Computed values

Calculations on F₇K₃Mg₂ in I4/mmm with r²SCAN yield a net spin moment of 0.0 μB per atom.

As measured, CrOCl (Pmmn) has a formation enthalpy of -566.47 kJ/mol, or -1.957 eV/atom (298 K). With r2SCAN+rVV10, we obtain for CrOCl in Pmmn an E_form of -2.1 eV atom⁻¹.